Computed values

NbRu3 (#139) by DFT-PBEsol => V/N 14.3 Å^3/atom
VPd5 (Cmmm) by DFT-PBEsol => compression modulus 210 GPa
MgZrIrAl (#216) by GW (G0W0 from PBE) => calculated energy band gap 1.32 eV
Ga3Al2Bi4Sb (P1) by PET-OMat-S (machine-learned potential) => E_f 0.03 eV/atom
Li2Bi2O2SSe (#99) by DFT-PBEsol (remark: doubtful) => hole effective mass (harmonic mean over directions) 0.808 m₀
Ca2HfS4 (#139) by DFT-r2SCAN => hole effective mass (harmonic mean over directions) 0.715 m₀, median optical transition energy 4.895 eV
L12 NiAu3 (Pm-3m) by MACE-MPA-0 (machine-learned potential) => minimum optical phonon frequency ω_min at the Γ point (imaginary modes negative) 76.74 cm-1
Mg4SiGeO8 (#216) by DFT-PBEsol => V/N 9.8 Å^3/atom